First-principles data

Q: What does PET-OMat-S (machine-learned potential) give for the (100) surface of TiNi4Cu3 (I4/mmm) (5.5 Å film)?
A: The surface energy is 2.07 J/m².

Q: What does EAM (force field) give for a (100) slab of monoclinic Co2Pd2Ni5 (C2/m) (15.4 Å slab)?
A: The surface energy is 2.13 J/m².

Task: estimate the rMS-RPBEl result for a (100) slab of tetragonal ordered SrS0.2Se0.8 (I4/mmm) (6.5 Å slab) (remark: doubtful: it includes the strain energy of another functional's geometry).
Answer: surface energy 0.72 J/m²

Q: What does rigid-ion Morse (force field) give for a (001) slab of spodumene (LiAlSi2O6) (4.9 Å slab)?
A: The surface energy is 2.01 J/m².